Simulation summary

1. Sr$_5$Ga$_9$ (R-3m), point defect Y$_\text{Sr}$ (16-fold site), 1 in every 10 substituted: MACE-MPA-0 (machine-learned potential) substitutional energy -0.1 eV
2. Zr5Te6 (P-3m1): r²SCAN+SOC (remark: doubtful: it includes the strain energy of another functional's geometry) formation energy from the elements -1.0 eV atom⁻¹
3. LaZnAl (P4/nmm): optB86b-vdW DOS within ~0.4 eV of E$_F$ 0.822 states/eV per atom
4. Mo3Al8 (C2/m), Re substituting for Mo (12-fold site), 1 in 9: HSE substitutional energy 0.8 eV
5. KN$_2$O$_2$SF$_5$ (P2$_1$/m), point defect P$_\text{N}$ (2-fold site), 1 in every 8 substituted: BEEF-vdW substitutional energy -0.5 eV
6. ordered InAs$_{0.75}$Sb$_{0.25}$ (P-4m2), point defect Sn$_\text{As}$ (site 2 of 2), 1 in every 12 substituted: HSE (remark: doubtful: the moment doesn't fit the electron count, so bands are partly filled on this k-mesh) theoretical HOMO-LUMO energy gap ΔE$_{HL}$ 0.000 eV, net spin magnetisation per cell 0.505 Bohr magnetons, maximum atom-resolved spin moment 0.108 Bohr magnetons
7. Ta2NbIr (P42/mmc), neutral Nb vacancy, 32-atom cell, from the pure elements: HSE (remark: doubtful: it includes the strain energy of another functional's geometry) E$_{form}$ 4.0 eV
8. TiMoB4 (P6/mmm): r²SCAN DOS within ~0.4 eV of E$_F$ 0.338 states/eV per atom
9. IrCo$_2$Al, (110)-oriented slab, thickness ≈ 7 Å, Ag substituted for the outermost Al: LDA E$_{vac}$ − E$_F$ 5.0 eV
10. Ti$_3$Ru$_2$(1 0 1) (P4/mmm), film thickness 9.0 Å: r²SCAN E$_{vac}$ − E$_F$ 3.8 eV
11. ordered Hf$_{0.5}$Zr$_{0.5}$Ir$_2$ (F-43m): HSE volume 17 Å^3/atom
12. Sc3PtGa2Al3 (P-62m), neutral Sc-on-Al antisite, 27-atom cell: r²SCAN+SOC (remark: doubtful: the average over energy may be far from the value at the Fermi level itself, and can even change the other way) DOS within ~0.4 eV of E$_F$ 0.316 states/eV per atom
13. La$_2$Au$_3$AgSi$_4$ (P-4m2), point defect Pd$_\text{Au}$ (5-fold site), 1 in every 12 substituted: HSE substitutional energy -1.1 eV
14. Ga$_5$Al$_2$As$_5$Sb$_2$ (P1), point defect Sn$_\text{Ga}$ (site 1 of 5), 1 in every 10 substituted: r²SCAN (remark: doubtful) substitutional energy 1.4 eV
15. NbMoCo$_4$(10-10) (P-3m1), film thickness 12.1 Å: GGA-PBEsol surface energy γ 3.0 J/m²
16. In3Se (R-3m), (10-10) surface, 4.5 Å film: HISS (remark: doubtful) E$_{vac}$ − E$_F$ 4.3 eV